{"formula": "MoCu5", "sg": "Cmmm", "xc": "EAM (force field)", "remark": "doubtful: it relaxed to a cell whose proportions differ from the given one's by over 8%", "mean atomic volume [Å³/atom]": 13.4}
{"formula": "PdAg7", "sg": "Fm-3m", "xc": "r²SCAN", "mean atomic volume [Å³/atom]": 16.9}
{"formula": "TaWS2Se2", "sg": "P3m1", "case": "+1% (0001) biaxial strain", "xc": "rVV10", "mean atomic volume [Å³/atom]": 21.0}
{"formula": "Y4HfZrN6", "sg": "C2/m", "case": "-2.4% biaxial strain in the (001) plane", "xc": "PET-MAD-S 1.6 (machine-learned potential)", "mean atomic volume [Å³/atom]": 13.1}
{"formula": "half-Heusler HfIrAs", "xc": "r²SCAN", "mean atomic volume [Å³/atom]": 18.8}
{"formula": "Rb2Na4Ag2S3O", "sg": "Pm", "xc": "HSE", "mean atomic volume [Å³/atom]": 27.2}
{"formula": "LiLaPtSn", "sg": "F-43m", "xc": "GGA-PBEsol", "mean atomic volume [Å³/atom]": 20.4}
{"formula": "YbNi4Au", "sg": "F-43m", "xc": "r²SCAN", "remark": "doubtful", "mean atomic volume [Å³/atom]": 13.4}
{"formula": "ordered In0.25Ga0.75Sb", "sg": "P-4m2", "xc": "MS2", "mean atomic volume [Å³/atom]": 29.9}
{"formula": "Y2ZnAl", "sg": "P4/mmm", "xc": "vdW-DF3-opt1", "mean atomic volume [Å³/atom]": 22.3}
{"formula": "CaPd2PSb", "sg": "I4mm", "xc": "GGA-PBEsol", "mean atomic volume [Å³/atom]": 19.2}
{"formula": "ordered In0.5Al0.5N", "sg": "P3m1", "case": "+0.5% (11-20) biaxial strain", "xc": "r²SCAN", "mean atomic volume [Å³/atom]": 13.0}